Simulation summary

Task: estimate the transition-state theory on ωB97M-V//r2SCAN+rVV10 result for the reaction [C4H9S]* + HfCp(OMe)3 → OMe* + [C4H9S]Hf(C5H5)(OMe)2 (HfCp(OMe)3 = (cyclopentadienyl)trimethoxohafnium) at a full inhibitor layer of butanethiol (bound by BuSH + OH* → C4H9S* + H2O; 3.3 per nm²) on amorphous HfO2 with 6.7 OH per nm² (1.19 nm² cell, gas at 10 Pa) (remark: not checked against measurements; from a constrained structure, not a true saddle; in the adsorbed product the ligand only bridges to the surface; one patch of a glass that a learned potential made; with estimated vibrations).
Answer: log10 of the rate constant of the reverse reaction in s⁻¹ at 250 °C 11.9

Task: estimate the transition-state theory on r2SCAN+rVV10 result for the reaction ZrCp(NMe2)3 → Zr(C5H5)(NMe2)2* + NMe2* (ZrCp(NMe2)3 = (cyclopentadienyl)tris(dimethylamido)zirconium) at a full inhibitor layer of (dimethylamino)trimethylsilane (bound by SiMe3(NMe2) → SiC5H14N* + ½ H2; 2.0 per nm²) on bare (110) face of tungsten (surface cell area 1.48 nm², p = 10 Pa) (remark: not checked against measurements; a product has no bond to the surface, and might desorb; an unconfirmed saddle; the inhibitors move aside, over an unknown barrier; the product can fall back, so it assumes a further step that takes 1 s; with estimated vibrations).
Answer: log10 of the net rate per site in s⁻¹ at 150 °C, for this reaction in the absence of competing ones -30.0, log10 of the net rate per site in s⁻¹ at 250 °C, for this reaction in the absence of competing ones -25.6 and log10 of the net rate per site in s⁻¹ at 350 °C, for this reaction in the absence of competing ones -24.0

Task: estimate the r2SCAN+rVV10 result for an inhibitor layer of (dimethylamino)trimethylsilane (bound by SiMe3(NMe2) → SiC5H14N* + ½ H2) on bare tetragonal W2N(001), β-Mo2N-type (A = 1.46 nm² per cell) (remark: this method missed its lab check on layers' densities and losses; the slab has a lower form).
Answer: reaction energy per added molecule from 0 to 0.7 per nm² -2.17 eV

Q: What does rev-vdW-DF2//r2SCAN+rVV10 give for the reaction Ru(PhEt)(Et-chd) → Ru(PhEt)* + Et-chd (with further changes of bonds; Ru(PhEt)(Et-chd) = (1-ethyl-1,4-cyclohexadiene)(ethylbenzene)ruthenium) on TiN(111), with a full layer of O in the places of the next N, and H on one O in three (0.93 nm² cell) (remark: not checked against measurements; other bonds change too)?
A: The E(separated products) − E(separated reactants) is 0.50 eV.

Q: What does rev-vdW-DF2//r2SCAN+rVV10 give for the reaction MoCl5 → MoCl4* + Cl* at a full inhibitor layer of butanal (bound by butanal → C4H7O* + ½ H2; 6.1 per nm²) on bare (0001) face of cobalt (A = 1.47 nm² per cell) (remark: not checked against measurements; a product has no bond to the surface, and might desorb; the inhibitors move aside, over an unknown barrier)?
A: The ΔEr for forming the adsorbed products from the non-interacting reactants is -0.72 eV.

Task: estimate the transition-state theory on r2SCAN+rVV10 result for bis(ethylcyclopentadienyl)ruthenium adsorbed on a full inhibitor layer of butanethiol (bound by BuSH → C4H9S* + ½ H2; 6.5 per nm²) on NiAl (110), bare (A = 0.92 nm² per cell) (remark: not checked against measurements; crowded by its periodic images; with estimated vibrations).
Answer: log10 of the rate coefficient for molecular desorption in s⁻¹ at 150 °C 11.9

Q: What does r2SCAN+rVV10 give for the reaction C3H9OSi* + H* → C3H10OSi at a full inhibitor layer of (dimethylamino)trimethylsilane (bound by SiMe3(NMe2) + H* → SiC3H9* + C2H7N; 2.8 per nm²) on wz-CoO(0001) with 5.7 bridging OH nm⁻², as a model of the native oxide on cobalt (A = 1.40 nm² per cell) (remark: this method missed its lab check on layers' densities and losses; the saddle may be that of another motion)?
A: The reaction barrier is 1.41 eV.

Task: estimate the rev-vdW-DF2//r2SCAN+rVV10 result for the reaction MoCl5 → MoCl4* + Cl* (with one of the surface's O pulled off it and onto the Mo in the product's settled form) on amorphous Ta2O5 with 4.7×10¹⁴ OH/cm² (A = 1.27 nm² per cell) (remark: not checked against measurements; one patch of a glass that a learned potential made; other bonds change too; the slab has a lower form).
Answer: reaction energy to the adsorbed products relative to the separated reactants (annealed surface) -2.55 eV

Task: estimate the transition-state theory on optB88-vdW//r2SCAN+rVV10 result for the reaction Ta(NtBu)(NMe2)3 → C10H26N4Ta* + H* (by C-H scission; Ta(NtBu)(NMe2)3 = (tert-butylimido)tris(dimethylamido)tantalum) at a full inhibitor layer of butanethiol (bound by BuSH → C4H9S* + ½ H2; 6.1 per nm²), less one molecule per cell, on bare (111) face of copper (surface cell area 1.48 nm², p = 10 Pa) (remark: not checked against measurements; a surface atom is drawn up, over an unknown barrier; an unconfirmed saddle; its electronic state is in doubt; with estimated vibrations).
Answer: Arrhenius activation energy referenced to the adsorbed state at 250 °C 2.45 eV, decadic logarithm of the rate coefficient in s⁻¹ for reaction out of the adsorbed state at 250 °C -12.5 and log10 of the reactive sticking probability at 250 °C -24.4

Task: estimate the rev-vdW-DF2//r2SCAN+rVV10 result for tricarbonyl(trimethylenemethane)ruthenium adsorbed on a full inhibitor layer of aniline (bound by aniline + OH* → C6H6N* + H2O; 4.3 per nm²) on amorphous InGaZnO4 with 6.9 OH per nm² (1.16 nm² cell) (remark: not checked against measurements; one patch of a glass that a learned potential made; the slab has a lower form).
Answer: molecular adsorption energy (negative if bound) -0.45 eV

Task: estimate the r2SCAN+rVV10 result for the reaction Si-H* + Ru(dmbd)(CO)3 → Si-Ru(CO)3(dmbd·H)* (Ru(dmbd)(CO)3 = tricarbonyl(2,3-dimethylbutadiene)ruthenium) on (2×1)-reconstructed Si0.5Ge0.5(100) with each dimer atom capped by one H (A = 1.22 nm² per cell) (remark: not checked against measurements; one random arrangement of the alloy).
Answer: ΔEr for forming the adsorbed products from the non-interacting reactants -0.35 eV

Q: What does r2SCAN+rVV10 give for the reaction Ru(tmm)(CO)3 → Ru(tmm)(CO)2* + CO (Ru(tmm)(CO)3 = tricarbonyl(trimethylenemethane)ruthenium) at a full inhibitor layer of butanethiol (bound by BuSH + OH* → C4H9S* + H2O; 4.1 per nm²) on amorphous MoO3 with 4.1 OH per nm² (a model of molybdenum's native oxide) (1.46 nm² cell) (remark: an unconfirmed saddle; one patch of a glass that a learned potential made)?
A: The Bader charge of the reacting O atom at the transition state is -0.86 e, the Bader charge of the reacting Ru atom at the transition state is 0.89 e and the Bader charge of the reacting C atom at the transition state is 1.15 e.

Q: What does transition-state theory on rev-vdW-DF2//r2SCAN+rVV10 give for the reaction Ta(NtBu)(NMe2)3 → Ta(NtBu)(NMe2)2* + NMe2* (Ta(NtBu)(NMe2)3 = (tert-butylimido)tris(dimethylamido)tantalum) at a full inhibitor layer of aniline (bound by aniline → C6H6N* + ½ H2; 2.6 per nm²) on bare Mo(110) (1.54 nm² cell, gas at 10 Pa) (remark: not checked against measurements; from a constrained structure, not a true saddle; the final products' energy is unknown; with estimated vibrations)?
A: The log10 of the net rate per site in s⁻¹ at 150 °C, for this reaction in the absence of competing ones is -40.2, the log10 of the net rate per site in s⁻¹ at 250 °C, for this reaction in the absence of competing ones is -33.7 and the log10 of the net rate per site in s⁻¹ at 350 °C, for this reaction in the absence of competing ones is -29.3.

Task: estimate the transition-state theory on optB88-vdW//r2SCAN+rVV10 result for bis(2,4-dimethylpentadienyl)ruthenium adsorbed on a full inhibitor layer of (dimethylamino)trimethylsilane (bound by SiMe3(NMe2) → SiC5H14N* + ½ H2; 1.9 per nm²) on bare (0001) face of ruthenium (A = 1.57 nm² per cell) (remark: not checked against measurements; with estimated vibrations).
Answer: log10 of the rate coefficient for molecular desorption in s⁻¹ at 150 °C 10.2, log10 of the rate coefficient for molecular desorption in s⁻¹ at 250 °C 11.9 and log10 of the rate coefficient for molecular desorption in s⁻¹ at 350 °C 13.0

Q: What does transition-state theory on r2SCAN+rVV10 give for tricarbonyl(trimethylenemethane)ruthenium adsorbed on a full inhibitor layer of pyridine (bound by pyridine → C5H4N* + ½ H2; 4.2 per nm²), less one molecule per cell, on bare (111) face of platinum (A = 1.67 nm² per cell) (remark: not checked against measurements; it binds more strongly between the inhibitors; with estimated vibrations)?
A: The Arrhenius desorption activation energy of the intact molecule at 250 °C is 0.50 eV, the log10 of the pre-exponential for desorption of the adsorbed molecule without reaction, in s⁻¹, at 250 °C is 17.6, the log10 of the rate coefficient for molecular desorption in s⁻¹ at 150 °C is 11.6 and the log10 of the rate coefficient for molecular desorption in s⁻¹ at 250 °C is 12.8.

Q: What does transition-state theory on optB88-vdW//r2SCAN+rVV10 give for the reaction MoCl5 → MoCl4* + Cl* at a full inhibitor layer of ethanol (bound by EtOH → C2H5O* + H*; 5.1 per nm²) on bare C54-TiSi2(001) (1.57 nm² cell, gas at 10 Pa) (remark: not checked against measurements; from a constrained structure, not a true saddle; the inhibitors move aside, over an unknown barrier; the slab has a lower form; the top may be a constrained point on the way into the layer; with estimated vibrations)?
A: The log10 of the rate constant of the reverse reaction in s⁻¹ at 400 °C is 6.4.

Task: estimate the transition-state theory on optB88-vdW//r2SCAN+rVV10 result for the reaction O-H* + Ru(tmm)(CO)3 → O-Ru(CO)3(tmm·H)* (Ru(tmm)(CO)3 = tricarbonyl(trimethylenemethane)ruthenium) at a full inhibitor layer of (dimethylamino)trimethylsilane (bound by SiMe3(NMe2) → SiC3H9* + C2H6N*; 0.7 per nm²) on dried a-SiO2 with strained, exposed Si sites and 1.4 free OH/nm² (surface cell area 1.45 nm², p = 10 Pa) (remark: not checked against measurements; one patch of a glass that a learned potential made; the slab has a lower form; with estimated vibrations).
Answer: Arrhenius activation energy referenced to the adsorbed state at 250 °C 1.09 eV, decadic logarithm of the rate coefficient in s⁻¹ for reaction out of the adsorbed state at 250 °C 2.2, log10 of the rate constant of the reverse reaction in s⁻¹ at 250 °C 1.8 and log10 of the one-way (forward) rate per site in s⁻¹ at 250 °C, with no reverse reaction -3.3

Q: What does transition-state theory on rev-vdW-DF2//r2SCAN+rVV10 give for the reaction [C4H9S]* + HfCl4 → Cl* + [C4H9S]HfCl3 at a full inhibitor layer of butanethiol (bound by BuSH → C4H9S* + ½ H2; 7.0 per nm²), less one molecule per cell, on bare (111) face of rhodium (surface cell area 0.99 nm², p = 10 Pa) (remark: not checked against measurements; a higher saddle may lie on the way; from a constrained structure, not a true saddle; its electronic state is in doubt; r2SCAN+rVV10's magnetism here may be an artefact; the reference layer relaxed to a lower form; with estimated vibrations)?
A: The Arrhenius activation energy referenced to the adsorbed state at 250 °C is 2.88 eV, the decadic logarithm of the rate coefficient in s⁻¹ for reaction out of the adsorbed state at 250 °C is -15.7 and the log10 of the reactive sticking probability at 250 °C is -30.0.

Q: What does ωB97M-V//r2SCAN+rVV10 give for tricarbonyl(trimethylenemethane)ruthenium adsorbed on H–Si(110) (every top-layer Si singly H-terminated) (A = 1.25 nm² per cell) (remark: not checked against measurements)?
A: The molecular adsorption energy (negative if bound) is -0.44 eV.

Q: What does transition-state theory on rev-vdW-DF2//r2SCAN+rVV10 (no better than guessing on published processes) give for the initial uptake of (tert-butylimido)tris(dimethylamido)tantalum with no inhibitor on bare Cu(111) vs. methylated amorphous SiO2 standing in for SiOCH, σ(Si-CH3) = 2.8 nm⁻², σ(OH) = 1.4 nm⁻² (precursor pressure of 10 Pa) (remark: this method missed its lab check on sticking probabilities; first steps on ideal surfaces, not a film's selectivity; one patch of a glass that a learned potential made; the slab may have a lower form; this approach missed its lab check on selectivity; uptake on Cu(111) may be too high; uptake on SiOCH may be too high)?
A: The decadic logarithm of the uptake rate ratio r(Cu(111))/r(SiOCH) at 350 °C is -4.5.

Task: estimate the transition-state theory on HSE06-D3(BJ)//r2SCAN+rVV10 result for the reaction N-H* + Ru(C6H6)(chd) → N-Ru(chd)(C6H6·H)* (Ru(C6H6)(chd) = (benzene)(1,3-cyclohexadiene)ruthenium) on β-Si3N4(0001) slab carrying 6.0 OH and 6.0 NH surface groups per nm² (surface cell area 1.50 nm², p = 10 Pa) (remark: r2SCAN+rVV10 missed its lab check on sticking probabilities; a lower path may exist; a structure isn't fully relaxed; other bonds change too; the path runs on past a lower product; the product can fall back, so it assumes a further step that takes 1 s; the saddle may be that of another motion; the slab has a lower form; with estimated vibrations).
Answer: log10 of the net rate per site in s⁻¹ at 150 °C, for this reaction in the absence of competing ones -44.4, log10 of the net rate per site in s⁻¹ at 250 °C, for this reaction in the absence of competing ones -38.8, log10 of the net rate per site in s⁻¹ at 350 °C, for this reaction in the absence of competing ones -35.0 and log10 of the net rate per site in s⁻¹ at 450 °C, for this reaction in the absence of competing ones -32.2

Task: estimate the optB88-vdW//r2SCAN+rVV10 result for the reaction O-H* + HfCp(NMe2)3 → O-Hf(NMe2)3* + CpH (with further changes of bonds; HfCp(NMe2)3 = (cyclopentadienyl)tris(dimethylamido)hafnium) on hydroxylated rutile SnO2(110), with 4.7 terminal OH and 4.7 bridging OH per nm² (1.29 nm² cell) (remark: not checked against measurements; sensitive to the slab's thickness; the gaseous product is hardly bound there).
Answer: ΔEr for forming the adsorbed products from the non-interacting reactants -0.21 eV

Task: estimate the transition-state theory on rev-vdW-DF2//r2SCAN+rVV10 result for MoF6 adsorbed on θ-TaN(0001), with a full layer of NH in the places of the next N (0.89 nm² cell) (remark: not checked against measurements; includes a rearrangement of the surface; its electronic state is in doubt).
Answer: Arrhenius desorption activation energy of the intact molecule at 250 °C 0.87 eV, log10 of the rate coefficient for molecular desorption in s⁻¹ at 150 °C 6.2, log10 of the rate coefficient for molecular desorption in s⁻¹ at 250 °C 8.2, log10 of the rate coefficient for molecular desorption in s⁻¹ at 350 °C 9.5 and log10 of the rate coefficient for molecular desorption in s⁻¹ at 450 °C 10.4

Q: What does transition-state theory on r2SCAN+rVV10 give for the reaction [C6H6N]* + MoCl5 → Cl* + [C6H6N]MoCl4 at a full inhibitor layer of aniline (bound by aniline + OH* → C6H6N* + H2O; 3.3 per nm²), less one molecule per cell, on (0001)-oriented hexagonal La2O3 with a hydroxyl-terminated surface carrying 10.0 OH sites per nm² (surface cell area 1.20 nm², p = 10 Pa) (remark: not checked against measurements; in the adsorbed product the ligand only bridges to the surface; the adsorbed precursor is ionized, so this holds only at about one per cell; the slab has a lower form; the surface has many forms, and lower ones may exist; with estimated vibrations)?
A: The log10 of the net rate per site in s⁻¹ at 250 °C, for this reaction in the absence of competing ones is 4.1, the log10 of the net rate per site in s⁻¹ at 400 °C, for this reaction in the absence of competing ones is 4.1 and the log10 of the net rate per site in s⁻¹ at 550 °C, for this reaction in the absence of competing ones is 4.0.